First-principles data

With r2SCAN+rVV10, we obtain for the band of the Si-H stretch of SiH bonded to Si (one mode per cell) at the reacting site after the step SiH2Cl* → SiH* + HCl(g) (at two bonded surface atoms (Si-SiH2Cl and Si-H)) on Si(110) surface with all other sites capped by H (A_cell = 1.3 nm²) (remark: the product may have lower forms) a mean length of the stretching bonds of 1.523 Å and a Cartesian force constant between the bond's two atoms (along the bond) of 14.2 eV/Å².
With r2SCAN+rVV10, we obtain for the band of the O-H stretch of weakly hydrogen-bonded OH bonded to Si (4 modes per cell) on α-cristobalite SiO2(101) with a single-silanol density of 4.9 nm⁻² (A_cell = 1.6 nm²) a mean length of the stretching bonds of 0.969 Å, a Cartesian force constant between the bond's two atoms (along the bond) of 47.0 eV/Å² and a hydrogen-bond length from H to O of 2.29 Å.